Computed values

S-site Sb in gallium(II) sulfide (GaS) in R-3m (on 1 of 26 sublattice sites) was studied in LDA (remark: doubtful: it includes the strain energy of another functional's geometry), where its energy of substitution equals 2.53 eV.
A neutral O vacancy in NiO2Te in R-3m (calculated in a cell of 32 atoms) was studied in HSE06, where its total spin magnetic moment of the cell equals 1.083 μB and its maximum spin magnetic moment on a single atom equals 1.727 μB.
A (001) slab of Co2Ni2Pt (thickness ≈ 8 Å, indexed as {110} in the underlying tetragonal cell, Fe substituted for the outermost Co) was studied in PBEsol, where its E_vac − E_F equals 4.01 eV.
Rh-site Ir in Al3Mg2Rh in R-3m (Ir doping level: 12.5%) was studied in r2SCAN, where its a-axis length equals 5.272 angstrom, its c-axis length equals 12.44 angstrom, its ⟨d_NN⟩ (dopant site, 6-fold coordination) equals 2.576 angstrom and its relative change in volume per atom equals -0.039 %.